Computed values

According to r2SCAN, F substituting for O in anti-CdCl2-type Cs2O in R-3m (under +2% of biaxial strain in the (0001) plane, 25% F) has a total spin moment ms of the cell of 0.969 μB and a highest spin moment of any atom of 0.010 μB.